According to DFT-r2SCAN, V on Si's site in IrSi (space group Pnma) has a partial charge on vanadium from Bader analysis of 1.37 e, a μ(V) of 0 Bohr magnetons, a relaxation volume ΔV_rel of 2.7 Å3, a closest V-Ir contact of 2.38 angstrom and a closest V-Si contact of 2.77 angstrom.